Calculated properties

Compound, Space group, System, Theory, Result
Hg2Ag3CuSi2S8, P1, at 1 GPa, PBEsol, calculated minimum direct band gap 0.536 eV
GeAsSe, Pnna, +0.75% biaxial strain in the (001) plane, CAM-B3LYP, calculated minimum direct band gap 5.182 eV
C7H5N3O6, P-1, -, LDA, calculated minimum direct band gap 2.622 eV
C14H4Cl6N4, P-1, -, LDA, calculated minimum direct band gap 1.794 eV
SeO2, P42/mbc, at 4.5 GPa, HSE06+D3(BJ), calculated minimum direct band gap 5.157 eV; median energy of optical excitations 8.599 eV
CO2, P42/mnm, -, DD-r2SCANH, calculated minimum direct band gap 12.40 eV
In2TeS, Ima2, +2.4% biaxial strain in the (001) plane, HSE06, calculated minimum direct band gap 0.577 eV
PbZn4GeO8, C2/m, -, WC, calculated minimum direct band gap 0.555 eV